Compound	Theory	ΔE vs. initial structure [eV]
Si: silicon with 2 B added and 3 Si removed, structure 1c20d2	DFT-r2SCAN	-0.17
HfO2: monoclinic HfO2 with 2 N and 1 O added, structure ea1f0c	PBEsol	-3.72